First-principles data

- Pb2HfS4 [#64]: r2SCAN+rVV10 mass density 6.88 g/cm^3, energy relative to the most stable decomposition products 100 meV/atom, cohesive energy 4.67 eV/atom
- defect chalcopyrite CdGa2Se4 [#82]: r2SCAN+rVV10 calculated E_gap 2.0 eV [measured: band gap 2.43 eV (defect chalcopyrite, 298 K)]
- Na5Ge(PO4)3 [#155]: DFT-r2SCAN formation enthalpy -2.3 eV/atom
- Ti4In2BC [#164]: DFT-r2SCAN volume 16 Å3/atom
- Ti3Ni16Ru4P6 [Cm]: DFT-r2SCAN transport spin polarisation Pt (negative for minority spin) 0.0 %, lowest Drude plasma frequency in any crystal direction 0.85 eV, plasma frequency maximized over polarization directions 1.20 eV, ρλ figure of merit 47.5 10⁻¹⁶ Ω m², (ρλ)_min (best transport axis) 38.1 10⁻¹⁶ Ω m², worst-axis ρλ product 70.9 10⁻¹⁶ Ω m²
- Ba3HfS5 [#140]: r2SCAN+rVV10 formation enthalpy -2.3 eV/atom
- Nb3ReCo2 [#123]: DFT-r2SCAN maximum local magnetic moment 1.73 Bohr magnetons, magnetization 0.47 T, spin polarization ratio at the Fermi energy (absolute value) 32 %, magnetic energy difference ΔE = E_other − EFM (lowest-energy other order) 6 meV per magnetic atom
- SnF2 [#43]: DFT-r2SCAN formation enthalpy -2.4 eV/atom [measured: SnF2 (monoclinic, C2/c): formation enthalpy -2.24 eV/atom]